DFT results

interstitial H in non-crystalline InGaZnO4
functional: DD-PBE0
remark: a learned potential made the glass; not checked against measurements; some of its traps are shallow in r2SCAN, and may ionise in a larger cell
standard deviation over sites of the transition level (+1/-1): 0.21 eV
standard deviation over sites of the transition level (+1/-1, after any downhill hop at each charge): 0.21 eV

single N-for-O substitution in an amorphous oxide with cation composition In:Ga:Zn = 5:1:6
functional: HISS
remark: a learned potential made the glass; not checked against measurements, and a related check on crystals missed; a single hole may be bound too weakly
standard deviation over sites of the transition level (+1/0): 0.49 eV
standard deviation over sites of the transition level (0/-1): 0.45 eV
standard deviation over sites of the transition level above valence band (+1/0): 0.48 eV
standard deviation over sites of the transition level above valence band (0/-1): 0.46 eV

fluorine substituting for oxygen in amorphous indium zinc oxide with In:Zn = 2:1
functional: HSE06 (relaxed in HSE06)
remark: a learned potential made the glass; not checked against measurements; only 8 of 16 sites gave a value; some sites trap no further electrons; some of its traps are shallow in r2SCAN, and may ionise in a larger cell
standard deviation over sites of the transition level (+1/-1): 0.32 eV

oxygen vacancy in amorphous indium–gallium oxide (In:Ga atomic ratio 1:2)
functional: HISS
remark: a learned potential made the glass; not checked against measurements; some of its traps are shallow in r2SCAN, and may ionise in a larger cell
standard deviation over sites of the transition level (+2/0): 0.52 eV
standard deviation over sites of the transition level (+2/0, after any downhill hop at each charge): 0.42 eV
standard deviation over sites of the transition level (+2/0, with both charges kept at one site): 0.43 eV

H_i in a-In-Ga-Zn-O (In:Ga:Zn = 2:3:1)
functional: DFT-HSE06
remark: a learned potential made the glass; not checked against measurements; the RPA puts such levels lower in energy
standard deviation over sites of the transition level (+1/-1, counting only the hydride at -1): 0.24 eV